At the revPBE+D3 level, the (110) surface of zinc-blende GaAs (space group F-43m) (16.3 Å film) (remark: doubtful: it includes the strain energy of another functional's geometry) shows a surface formation energy of 0.85 J m⁻². When it is measured, the surface energy is 0.76 J/m² ((110) face, fracture surface energy).
According to PBEsol, the (11-20) surface of CoAgCu2 (space group P-6m2) (5.2 Å film) has a surface formation energy of 1.59 J m⁻².
At the Buckingham (force field) level, O2 Ti1(0 0 1) surface (space group Pnma, no. 62) (slab thickness = 4.5 Å) shows a surface formation energy of 0.73 J m⁻². As measured, O2 Ti1 (rutile, P42/mnm) has a mean surface energy of 2.2 J/m² (surface enthalpy).
At the EAM (force field) level, Mo1 W1(0 1 0) surface (space group Cmmm, no. 65) (slab thickness = 18.0 Å) shows a surface formation energy of 2.38 J m⁻².
At the MACE-MPA-0 (machine-learned potential) level, Si4 Ti1 V1(0 1 0) surface (space group Amm2, no. 38) (slab thickness = 6.9 Å) shows a surface formation energy of 1.94 J m⁻².
At the PBEsol level, Ga2 Li3(0001) surface (space group R-3m, no. 166) (slab thickness = 9.2 Å) shows a surface formation energy of 1.89 J m⁻².
At the r2SCAN level, Al2 O3(11-20) surface (space group R-3, no. 148) (slab thickness = 7.2 Å) shows a surface formation energy of 1.95 J m⁻². Measurements on Al2 O3 (phase not stated) find a mean surface energy of 0.905 J/m² (face).
According to AM05, wurtzite AlAs(11-20) surface (slab thickness = 10.0 Å) (remark: doubtful: it includes the strain energy of another functional's geometry) has a surface formation energy of 0.71 J m⁻².
According to PET-OMAD-S (machine-learned potential), Mo3 Na1 Se3(0001) surface (space group P63/m, no. 176) (slab thickness = 9.0 Å) has a surface formation energy of 1.02 J m⁻².
At the r2SCAN level, Hf1 O4 V1(0 0 1) surface (space group P21, no. 4) (slab thickness = 5.0 Å) (remark: doubtful: it includes the strain energy of another functional's geometry) shows a surface formation energy of 2.61 J m⁻².
According to PW91, rock-salt TiN(1 1 0) surface (space group Fm-3m, no. 225) (slab thickness = 6.0 Å) (remark: doubtful: it includes the strain energy of another functional's geometry) has a surface formation energy of 2.71 J m⁻².
At the MACE-MPA-0 (machine-learned potential) level, Cu2 Ni1 Sn1(0 0 1) surface (space group Cmcm, no. 63) (slab thickness = 4.3 Å) shows a surface formation energy of 0.90 J m⁻².
At the PBE level, Hf1 Zr1(10-10) surface (space group R-3m, no. 166) (slab thickness = 6.3 Å) shows a surface formation energy of 1.75 J m⁻².
At the PBEsol level, Mg1 O2 Zn1(0 1 0) surface (space group Pmc21, no. 26) (slab thickness = 16.8 Å) shows a surface formation energy of 1.31 J m⁻².
According to PBE, the (010) surface of AgCuGeSe3 (space group Cm) (8.2 Å film) has a surface formation energy of 0.20 J m⁻².
At the LDA level, Co1 Fe1(0 1 0) surface (space group Cmmm, no. 65) (slab thickness = 4.0 Å) (remark: doubtful: it includes the strain energy of another functional's geometry) shows a surface formation energy of 2.75 J m⁻².
At the PET-OMAD-S (machine-learned potential) level, Al4 As4 Ga1 P1(11-20) surface (space group R3m, no. 160) (slab thickness = 4.0 Å) shows a surface formation energy of 0.68 J m⁻².
At the PBE level, In2 Pt1 Sr1(0 0 1) surface (space group Cmcm, no. 63) (slab thickness = 8.0 Å) shows a surface formation energy of 0.81 J m⁻².
According to PBEsol, Se2 Sn3 Te1(1 0 0) surface (space group Immm, no. 71) (slab thickness = 8.7 Å) (remark: doubtful: it includes the strain energy of another functional's geometry) has a surface formation energy of 0.37 J m⁻².
According to PET-OMat-S (machine-learned potential), Ca1 Cd3(1 1 1) surface (space group Pm-3m, no. 221) (slab thickness = 10.5 Å) has a surface formation energy of 0.41 J m⁻².
According to PET-OMAD-S (machine-learned potential), the (110) surface of Ba2Te3 (space group I41md) (9.4 Å film) has a surface formation energy of 0.35 J m⁻².
At the r2SCAN level, L12 PtAu3(1 1 1) surface (space group Pm-3m, no. 221) (slab thickness = 7.0 Å) (remark: doubtful: it includes the strain energy of another functional's geometry) shows a surface formation energy of 1.02 J m⁻².
According to PBE, C49 TiSi2(0 0 1) surface (slab thickness = 8.9 Å) has a surface formation energy of 1.65 J m⁻².
According to PBEsol+D3(BJ), α-quartz SiO2(0001) surface (slab thickness = 5.5 Å) (remark: doubtful: it includes the strain energy of another functional's geometry) has a surface formation energy of 2.43 J m⁻². Experiment gives SiO2 (quartz, P3121) a mean surface energy of 0.78 J/m² (powder).